crystal & case & functional & remark & mean effective coordination number (ECoN) of La & average nearest-neighbor bond length of La [Å] & average Bader charge of La [e] & nearest-neighbor La–La distance [Å] & separation of the closest La–V_O pair [Å] & bond-vector change averaged over bonds far from the dopants [Å] \\
\hline
freestanding ZrO₂ membrane with (101) faces and 6 cation layers, derived from the tetragonal P42/nmc polymorph & (hkl) relative to a 3.6 Å × 3.6 Å × 5.2 Å cell, 1 × 2 in-plane supercell, adsorbate-free, 2 La on Zr sites with 1 V_O per 91 Å² cell, dopants in the first cation layer & r2SCAN+rVV10 & not checked against measurements & 6.85 & 2.453 & 2.17 & 7.19 & 4.08 & 0.04 \\